First-principles data

| Crystal | Symmetry | Method | Result |
|---|---|---|---|
| BaCuC2O6 | #2 | r2SCAN+U | ⟨V_Bader⟩(Ba) 24.2 Å³; ⟨V_Bader⟩(Cu) 10.6 Å³; ⟨V_Bader⟩(C) 3.3 Å³; ⟨V_Bader⟩(O) 14.6 Å³ |
| Zn3NiBa | #221 | DFT (r2SCAN) | ε_2 at 0.5 eV excluding the intraband (Drude) term 15; ε_2 at 0.75 eV excluding the intraband (Drude) term 34; ε_2 at 1 eV excluding the intraband (Drude) term 7.5; ε_2 at 1.25 eV excluding the intraband (Drude) term 4.3; ε_2 at 1.5 eV excluding the intraband (Drude) term 9.3; ε_2 at 2 eV excluding the intraband (Drude) term 19 |
| Ni4CoV3 | #139 | DFT (r2SCAN) | reflectivity (450 nm) 63 %; reflectivity (550 nm) 63 %; reflectivity (633 nm) 64 %; reflectivity (650 nm) 64 % |
| In2BeBr4 | #11 | r2SCAN+rVV10 | formation energy from the elements -0.92 eV atom⁻¹ |
| As2TeSe2 | #166 | r2SCAN+rVV10 | density of states effective mass for electrons 0.29 m0; CB effective density of states at 300 K 4e+18 cm⁻³; energy of the next conduction band above the lowest one 0.41 eV; hole effective mass 0.34 m0; density-of-states mass m_d* for holes 1.3 m0; N_v at 300 K 3.8e+19 cm⁻³ |
| Fe2Mo | #227 | DFT (r2SCAN) | unscreened free-carrier plasma energy ħω_p 4.22 eV; energy of the lowest-lying plasmon 9.82 eV; absorptance averaged over the solar spectrum in the opaque limit 38 %; luminous transmittance of a 10 nm thick film 11 %; mean imaginary part of the interband dielectric function from 800 to 2500 nm 42 |
| NiLaIO6 | #149 | hybrid DFT (HSE06) | computed E_g (direct) 3.97 eV; computed E_g (with SOC) 3.93 eV |
| C14H12InN5O8 | #41 | r2SCAN+rVV10 | crystal density 1.96 g cm⁻³ |